Crystal & Space group & Case & Method & Result & measured \\
\hline
Cu$_3$SbS$_4$ & P-43m, #215 & - & DFT (r2SCAN) & cell length a 5.372 Å; crystal density 4.720 g/cm³; mean NN distance 2.307 Å & Cu3SbS4 (famatinite, I-42m): density = 4.52 g/cm³ (given as specific gravity) \\
BaRh2Zn3 & P6/mmm & - & DFT (r2SCAN) & cell length a 5.834 Å; lattice constant c 3.839 Å; crystal density 7.914 g/cm³; mean NN distance 2.689 Å & - \\
InGa$_2$AlAs$_4$ & Pmm2, #25 & - & DFT (r2SCAN) & cell length a 4.078 Å; lattice parameter b 4.082 Å; lattice constant c 11.60 Å; crystal density 4.997 g/cm³; mean NN distance 2.483 Å & - \\
MoPd$_3$ & R-3m, #166 & - & DFT (r2SCAN) & cell length a 2.765 Å; lattice constant c 27.17 Å; crystal density 11.50 g/cm³; mean NN distance 2.738 Å; shortest Pd–neighbor distance in the first coordination shell 2.729 Å; longest Pd–X distance (X = first-shell neighbor) 2.812 Å & - \\
Sr$_2$AlAsO$_6$ & Fm-3m, #225 & uniaxial strain ε = +1% along [111] & DFT (r2SCAN) & cell length a 7.561 Å; crystal density 5.733 g/cm³; mean NN distance 2.020 Å; shortest Sr–neighbor distance in the first coordination shell 2.663 Å; longest Sr–X distance (X = first-shell neighbor) 2.688 Å; ⟨ε$_⊥$⟩ -0.144 % & - \\
Lu$_2$AsBi & R-3m, #166 & biaxial ε$_∥$ = +1.2%, (0001) plane & DFT (r2SCAN) & cell length a 4.219 Å; lattice constant c 20.61 Å; crystal density 9.938 g/cm³; mean NN distance 2.938 Å; shortest As–neighbor distance in the first coordination shell 2.892 Å; longest As–X distance (X = first-shell neighbor) 2.892 Å & - \\
Ag$_2$CuVTe$_4$ & P-42m, #111 & - & hybrid DFT (HSE06) & cell length a 6.447 Å; lattice constant c 6.060 Å; crystal density 5.541 g/cm³; mean NN distance 2.604 Å; mean Ag–neighbor distance (4 nearest neighbors) 2.749 Å & - \\
MoPAs & C2/m, #12 & - & DFT (r2SCAN) & cell length a 8.801 Å; lattice parameter b 3.258 Å; lattice constant c 7.608 Å; crystal density 7.106 g/cm³; mean NN distance 2.440 Å; angle β between the conventional lattice vectors a and c 120.1 deg & - \\